SiIOC(CH3)(CHC(CH3)(O)) adsorbed on Si-terminated PtSi(011) (axes b < a < c) by r²SCAN+rVV10//rev-vdW-DF2 (remark: the same calculation in rev-vdW-DF2 missed its lab check) -> formation energy (against CH4(g), H2O(g), SiH4(g), HI(g) and H2(g)) 1.62 eV
Ru(CH₂CHCHCH₂)(CO)/Ru(0001) adsorption system by rev-vdW-DF2 (remark: this method missed its lab check) -> formation energy (against Ru(s), CH4(g), H2O(g) and H2(g)) 4.37 eV
Si vacancy defect near the (001) Si/Si₃N₄ interface, 3.8 Å into the Si from interface 2, at a site bonded to 4 Si, Fermi level at the VBM of Si, against Si by r²SCAN (remark: one site in one model; includes a wider rearrangement of the stack; not converged with the cell's size; not checked against measurements) -> formation energy (charge +1) 3.30 eV
SiN(C(CH₃)(NCH(CH₃)₂))(CH(CH₃)₂)(ads) on CoSi(100) with Co/Si surface termination by optB88-vdW//rev-vdW-DF2 (remark: the same calculation in rev-vdW-DF2 missed its lab check) -> formation energy (against CH4(g), NH3(g), SiH4(g) and H2(g)) 4.81 eV
SiIOC(CH₃)(CHC(CH₃)(O))(ad) on the (011) face of IrSi ending in a layer of Si (b axis shortest, c axis longest) by rev-vdW-DF2 (remark: this method missed its lab check) -> formation energy (against CH4(g), H2O(g), SiH4(g), HI(g) and H2(g)) 0.73 eV
F interstitial in amorphous In-Ga-Zn-O (In:Ga:Zn = 5:1:3), at a site where it rests at charge -1 as a fluoride ion, with F bonded to In at 2.23 Å, In at 2.27 Å, In at 2.32 Å, Fermi level at the conduction band minimum, against ½F2 by DD-PBE0 (remark: a learned potential made the glass; not checked against measurements; one site in one model) -> formation energy (charge -1) -2.74 eV
Al(N(CH₃)₂)2Cp(ads) on aluminum/rhodium-terminated RhAl(110) by rev-vdW-DF2 (remark: this method missed its lab check; some starts fell apart, so it may be short-lived) -> formation energy (against Al(N(CH3)2)2Cp(g)) -2.91 eV, formation energy (against Al(s), CH4(g), NH3(g) and H2(g)) 6.32 eV
hydrogen interstitial (H_i) in a-InGaZnO₄ quenched at a rate of 3 K/ps, mean over 5 sites with 2 In + 1 Zn around the hydroxyl's O, Fermi level at the conduction band minimum, against ½H2 by HSE (remark: a learned potential made the glass; not checked against measurements) -> formation energy (charge +1) -0.59 eV
one added water molecule (whole or as two hydroxyls) in amorphous In-Ga oxide (In:Ga = 3:1), at a site beside a void where it rests at charge 0 as two hydroxyls, with O bonded to Ga at 1.85 Å, In at 2.14 Å, and O bonded to In at 2.13 Å, In at 2.63 Å, Fermi level at the conduction band minimum, against water vapour by HISS (remark: a learned potential made the glass; not checked against measurements, and a related check on crystals missed; without dispersion; one site in one model) -> formation energy (charge 0) -0.98 eV
O(ads) on Mo(110) predosed with Br to 6.2 atoms per nm², 1.12 nm² cell by optB88-vdW//rev-vdW-DF2 (remark: the same calculation in rev-vdW-DF2 missed its lab check on clean surfaces) -> formation energy (against H2O(g) and H2(g)) -1.67 eV, change in adsorption energy from the clean surface (positive if weaker) 0.24 eV
CCHCO adsorbed on Rh(111) by optB88-vdW//rev-vdW-DF2 (remark: the same calculation in rev-vdW-DF2 missed its lab check) -> formation energy (against CH4(g), H2O(g) and H2(g)) 3.77 eV
interstitial O near the interfaces of HfO₂ on an interfacial SiO₂ layer on Si(001), 0.6 Å into the Si from interface 1, the upper (001) face of Si against SiO2, bonded to 2 Si at charge 0, bonded to 2 Si at charge -2, Fermi level at the VBM of Si, against O2 molecules by HSE (remark: one site in one model; not checked against measurements) -> formation energy (charge -1) -0.05 eV, formation energy (charge -2) 0.72 eV
F on O's site in amorphous Ga-Zn oxide (Ga:Zn = 1:5), at an O site originally bonded to Ga at 1.82 Å, Ga at 1.84 Å, Zn at 1.98 Å, Fermi level at the conduction band minimum, against ½F2 and ½O2 by DD-PBE0 (remark: a learned potential made the glass; not checked against measurements; one site in one model) -> formation energy (charge +1) 0.23 eV
Al(CH3CH(CH2)CH3)2Cp adsorbed on Al-terminated θ-CuAl2(001) by optB88-vdW//rev-vdW-DF2 (remark: the same calculation in rev-vdW-DF2 missed its lab check) -> formation energy (against Al(CH3CH(CH2)CH3)2Cp(g)) -1.42 eV, formation energy (against Al(s), CH4(g) and H2(g)) 9.25 eV
chlorine substituting for oxygen in amorphous indium gallium zinc oxide (In:Ga:Zn = 3:1:1), at an O site originally bonded to In at 2.10 Å, In at 2.18 Å, In at 2.23 Å, In at 2.40 Å, Fermi level at the conduction band minimum, against ½Cl2 and ½O2 by DD-PBE0 (remark: a learned potential made the glass; not checked against measurements; one site in one model) -> formation energy (charge +1) 1.46 eV
interstitial H near the interface of Si4O5N2 on Si(001), 2.5 Å into the Si from interface 2, bonded to 2 Si at charge +1, bonded to 1 Si at charge -1, Fermi level at the VBM of Si, against H2 molecules by HSE (remark: one site in one model; not checked against measurements) -> formation energy (charge 0) 1.33 eV
MoO(H₂O)(NH)* on the Mo/N-terminated β-Mo₂N(001) surface by RPBE//rev-vdW-DF2 (remark: the same calculation in rev-vdW-DF2 missed its lab check) -> formation energy (against Mo(s), NH3(g), H2O(g) and H2(g)) -1.04 eV
AlHBr adsorbed on Al-terminated Al3Ta(110) by RPBE//rev-vdW-DF2 (remark: the same calculation in rev-vdW-DF2 missed its lab check) -> formation energy (against Al(s) and HBr(g)) -1.35 eV
CH₂C(C)C/Ni(111) adsorption system by rev-vdW-DF2 (remark: this method missed its lab check) -> formation energy (against CH4(g) and H2(g)) 5.79 eV
SiClN(CH3)2 adsorbed on Ni/Si-terminated NiSi(010) (axes b < a < c) by rev-vdW-DF2 (remark: this method missed its lab check) -> formation energy (against CH4(g), NH3(g), SiH4(g), HCl(g) and H2(g)) -1.33 eV
SiBrCl adsorbed on Si-terminated NbSi2(10-12) by optB88-vdW//rev-vdW-DF2 (remark: the same calculation in rev-vdW-DF2 missed its lab check) -> formation energy (against HCl(g), SiH4(g), HBr(g) and H2(g)) -2.25 eV
F-doped amorphous In-Zn-O (one F_O, In:Zn = 1:1), at an O site originally bonded to Zn at 1.87 Å, Zn at 1.95 Å, In at 2.03 Å, Fermi level at the conduction band minimum, against ½F2 and ½O2 by HISS (remark: a learned potential made the glass; not checked against measurements; one site in one model) -> formation energy (charge +1) -0.99 eV, formation energy (charge -1) -0.65 eV
CH₃CCHC on the mixed aluminum/iridium-terminated IrAl (110) surface by optB88-vdW//rev-vdW-DF2 (remark: the same calculation in rev-vdW-DF2 missed its lab check) -> formation energy (against CH4(g) and H2(g)) 4.70 eV
N on O's site in amorphous In-Ga-Zn oxide (In:Ga:Zn = 1:4:1), at an O site originally bonded to Ga at 1.88 Å, Ga at 1.89 Å, Ga at 2.00 Å, Fermi level at the conduction band minimum, against ½N2 and ½O2 by r²SCAN (remark: a learned potential made the glass; not checked against measurements, and a related check on crystals missed; one site in one model; may include the glass's own relaxation) -> formation energy (charge -1) 3.59 eV